Simulation summary

## Ca3SnTe4 (P4/mmm), missing Te atom, Wyck. 1d, x/a = 0.5, y/b = 0.5, z/c = 0.5
HSE results
charge-state transition level (+2/+1) referenced to the VBM: 0.33 eV
charge-state transition level (+2/+1) under the CBM: 0.64 eV
charge-state transition level (+1/0) referenced to the VBM: 0.38 eV
charge-state transition level (+1/0) under the CBM: 0.59 eV
charge-state transition level (0/-1) referenced to the VBM: 0.85 eV
charge-state transition level (0/-1) under the CBM: 0.12 eV

## Bi2OS2 (P4/nmm), interstitial S
HSE results
remark: further charges may be stable
charge-state transition level (+4/0) referenced to the VBM: 0.73 eV
charge-state transition level (+4/0) under the CBM: 0.55 eV

## zinc-blende BAs, interstitial B
HSE results
remark: further charges may be stable
charge-state transition level (+1/0) referenced to the VBM: 1.08 eV
charge-state transition level (+1/0) under the CBM: 0.75 eV
charge-state transition level (0/-1) referenced to the VBM: 1.20 eV
charge-state transition level (0/-1) under the CBM: 0.63 eV

## AgGa3As2Se2 (P-4m2), Mn-on-Ga substitution, Wyck. 2f, x/a = 0.5, y/b = 0.5, z/c = 0.26
r2SCAN with HSE06 band edges results
charge-state transition level (0/-1) referenced to the VBM: 0.29 eV
charge-state transition level (0/-1) under the CBM: 0.65 eV